{"formula": "TiTaGe2", "sg": "Amm2", "xc": "PET-OMat-S (machine-learned potential)", "remark": "doubtful", "lowest optical phonon at the zone centre (negative if imaginary) [cm⁻¹]": 103.0}
{"formula": "Co3Cu2", "sg": "C2/m", "xc": "SevenNet-l3i5 (machine-learned potential)", "lowest optical phonon at the zone centre (negative if imaginary) [cm⁻¹]": 158.2}
{"formula": "ordered GaTe0.5Se0.5", "sg": "#8", "xc": "MACE-MPA-0+D3(BJ) (machine-learned potential)", "lowest optical phonon at the zone centre (negative if imaginary) [cm⁻¹]": 40.50}
{"formula": "AgMg", "sg": "#166", "xc": "EAM (force field)", "remark": "doubtful: it relaxed to a cell whose proportions differ from the given one's by over 8%", "lowest optical phonon at the zone centre (negative if imaginary) [cm⁻¹]": 91.78}
{"formula": "AlInO3", "sg": "#161", "xc": "MACE-MPA-0 (machine-learned potential)", "lowest optical phonon at the zone centre (negative if imaginary) [cm⁻¹]": 139.5}
{"formula": "BiSb3SeTe5", "sg": "#8", "xc": "PBE", "lowest optical phonon at the zone centre (negative if imaginary) [cm⁻¹]": 33.25}
{"formula": "AlZnSrSi2", "sg": "#156", "xc": "PBE", "lowest optical phonon at the zone centre (negative if imaginary) [cm⁻¹]": 77.78}
{"formula": "Cu3Ni2", "sg": "#12", "xc": "SevenNet-l3i5 (machine-learned potential)", "lowest optical phonon at the zone centre (negative if imaginary) [cm⁻¹]": 126.4}
{"formula": "SnSi5", "sg": "Imm2", "xc": "PET-OMat-S (machine-learned potential)", "lowest optical phonon at the zone centre (negative if imaginary) [cm⁻¹]": 93.64}
{"formula": "AlCoMnSi", "sg": "#216", "xc": "MACE-MPA-0 (machine-learned potential)", "lowest optical phonon at the zone centre (negative if imaginary) [cm⁻¹]": 214.7}
{"formula": "Bi2YSbS6", "sg": "#8", "xc": "PET-OMAD-S+D3(BJ) (machine-learned potential)", "lowest optical phonon at the zone centre (negative if imaginary) [cm⁻¹]": 50.64}
{"formula": "BiSbSeTe2", "sg": "#8", "xc": "PBE", "lowest optical phonon at the zone centre (negative if imaginary) [cm⁻¹]": 31.97}
{"formula": "ThGaSi", "sg": "I-4m2", "xc": "PBEsol", "lowest optical phonon at the zone centre (negative if imaginary) [cm⁻¹]": 87.25}
{"formula": "NiPtCo", "sg": "#107", "xc": "PBEsol", "lowest optical phonon at the zone centre (negative if imaginary) [cm⁻¹]": 138.2}
{"formula": "Ti2N2O", "sg": "#36", "xc": "PBEsol", "lowest optical phonon at the zone centre (negative if imaginary) [cm⁻¹]": 106.7}
{"formula": "ordered Hg0.5Zn0.5Se", "sg": "#156", "xc": "SevenNet-l3i5 (machine-learned potential)", "lowest optical phonon at the zone centre (negative if imaginary) [cm⁻¹]": 33.86}
{"formula": "In5N2P3", "sg": "Imm2", "xc": "PET-OMAD-S (machine-learned potential)", "lowest optical phonon at the zone centre (negative if imaginary) [cm⁻¹]": 51.73}
{"formula": "MoW2Si6", "sg": "#21", "xc": "SevenNet-0 (machine-learned potential)", "lowest optical phonon at the zone centre (negative if imaginary) [cm⁻¹]": 75.92}
{"formula": "ZnTiO3", "sg": "Pna21", "xc": "r2SCAN", "lowest optical phonon at the zone centre (negative if imaginary) [cm⁻¹]": 90.38}
{"formula": "CuCo", "sg": "#164", "xc": "PBE", "lowest optical phonon at the zone centre (negative if imaginary) [cm⁻¹]": 86.37}
{"formula": "Ni2Al5", "sg": "C2/m", "xc": "PET-OMat-S (machine-learned potential)", "lowest optical phonon at the zone centre (negative if imaginary) [cm⁻¹]": 134.6}
{"formula": "CoFeAs2", "sg": "#31", "xc": "PBEsol", "lowest optical phonon at the zone centre (negative if imaginary) [cm⁻¹]": 130.3}
{"formula": "Hf2SSe3", "sg": "C2/m", "xc": "PET-OMat-S+D3(BJ) (machine-learned potential)", "lowest optical phonon at the zone centre (negative if imaginary) [cm⁻¹]": 46.40}
{"formula": "LuRbOS", "sg": "#160", "xc": "PBE", "lowest optical phonon at the zone centre (negative if imaginary) [cm⁻¹]": 64.69}